First-principles data

formula; symmetry; system; functional; remark; apparent carrier density from the size of the mean Hall coefficient at 295 K [×10²² cm⁻³]; Hall mobility at 295 K per nm of mean free path [cm²/(V s)]
cubic perovskite NbO3Sr; Pm-3m, #221; at the r2SCAN equilibrium geometry; r2SCAN + Boltzmann transport with a constant mean free path; this method missed its lab check; 2.02; 2.09
Lu5Tl3; P6_3/mcm, #193; at the r2SCAN equilibrium geometry; r2SCAN with spin–orbit coupling + Boltzmann transport with a constant mean free path; "the same calculation in r2SCAN missed its lab check; the mean Hall coefficient's sign depends on the scattering that is assumed"; 1.44; 1.24